Simulation summary

Calculations on the Σ85 (760)[001] symmetric tilt grain boundary in fcc Cu with DFT (r2SCAN) (remark: a lower structure may exist; may depend on the cell's size) yield a radius of the largest empty sphere, measured to the nearest atom center of 1.96 angstrom.
Calculations on the Σ57 [1-10](558) symmetric tilt GB in body-centered cubic molybdenum with DFT (r2SCAN) yield a radius of the largest empty sphere, measured to the nearest atom center of 2.09 angstrom.
Calculations on the Σ21 (111) twist grain boundary in fcc Ir with DFT (r2SCAN) yield a radius of the largest empty sphere, measured to the nearest atom center of 1.93 angstrom.
Calculations on the bcc W Σ33(441)[1-10] STGB with DFT (r2SCAN) yield a radius of the largest empty sphere, measured to the nearest atom center of 2.14 angstrom.
With DFT (r2SCAN), we obtain for the Σ21 (111) twist grain boundary in diamond-cubic C a radius of the largest empty sphere, measured to the nearest atom center of 1.76 angstrom.
Calculations on the Σ3 (112)[1-10] symmetric tilt grain boundary in rock-salt TiN with DFT (r2SCAN) yield a radius of the largest empty sphere, measured to the nearest atom center of 1.92 angstrom.
Calculations on the (109)[010] symmetric tilt grain boundary in C11b MoSi2 with DFT (r2SCAN) yield a radius of the largest empty sphere, measured to the nearest atom center of 2.10 angstrom.
Calculations on the Σ9 (111)/(-1-15)[1-10] asymmetric tilt grain boundary in CsCl-type IrAl with DFT (r2SCAN) yield a radius of the largest empty sphere, measured to the nearest atom center of 2.12 angstrom.
With DFT (r2SCAN), we obtain for the Σ57 (445)[1-10] symmetric tilt grain boundary in fcc Rh a radius of the largest empty sphere, measured to the nearest atom center of 2.17 angstrom.
Calculations on the Σ93 (825)[11-2] symmetric tilt grain boundary in fcc Al with DFT (r2SCAN) yield a radius of the largest empty sphere, measured to the nearest atom center of 2.28 angstrom.
With DFT (r2SCAN), we obtain for the asymmetric 35.4° grain boundary (1 -4 1)/(-11 -4 5) (Σ27) in CsCl-type OsAl a largest void radius, taken to atomic centers with no atomic radius subtracted of 2.33 angstrom.
With DFT (r2SCAN), we obtain for the Σ17 (410)[001] symmetric tilt grain boundary in bcc Ta a radius of the largest empty sphere, measured to the nearest atom center of 2.31 angstrom.
With DFT (r2SCAN), we obtain for the Σ9 (114)[1-10] symmetric tilt grain boundary in L12 Al3Sc a radius of the largest empty sphere, measured to the nearest atom center of 2.27 angstrom.
Calculations on the (10-13) twin boundary in WC-type WC with DFT (r2SCAN) yield a radius of the largest empty sphere, measured to the nearest atom center of 1.94 angstrom.
Calculations on the asymmetric 52.2° grain boundary (3 -4 0)/(2 -11 10) (Σ75) in CsCl-type NiAl with DFT (r2SCAN) (remark: may depend on the cell's size) yield a largest void radius, taken to atomic centers with no atomic radius subtracted of 2.07 angstrom.
With DFT (r2SCAN), we obtain for a (21-31) twin boundary in MoP with the WC structure a radius of the largest empty sphere, measured to the nearest atom center of 2.27 angstrom.
Calculations on the Σ3 (110)/(114)[1-10] asymmetric tilt grain boundary in fcc Ag with DFT (r2SCAN) yield a radius of the largest empty sphere, measured to the nearest atom center of 2.18 angstrom.
With DFT (r2SCAN), we obtain for the a fault with a vector of about [0 -0.15 0.33], which began as the W-rich antiphase boundary on (0 0 1) with displacement vector 1/3[0 0 1] in C11b WSi2 (remark: it slid to another displacement vector as it relaxed) a largest void radius, taken to atomic centers with no atomic radius subtracted of 1.77 angstrom.
Calculations on the asymmetric 41.0° grain boundary (1 -11 7)/(3 -3 1) (Σ57) in CsCl-type RuAl with DFT (r2SCAN) yield a largest void radius, taken to atomic centers with no atomic radius subtracted of 2.23 angstrom.
Calculations on the Σ5 (001) twist grain boundary in diamond-cubic Ge with DFT (r2SCAN) yield a radius of the largest empty sphere, measured to the nearest atom center of 3.23 angstrom.